DFT results

Task: estimate the HSE06 (relaxed in HSE06) result for the Cl_O defect in melt-quenched amorphous InGaZnO$_{4}$ (quench rate: 270 K/ps) (O site originally coordinated by three Zn at 1.89, 1.95 and 2.10 Å and one In at 2.17 Å) (remark: a learned potential made the glass; not checked against measurements; one site in one model; includes a lasting rearrangement of the glass).
Answer: trap depth E$_{c}$ − E$_{t}$ (+1/−1) -0.31 eV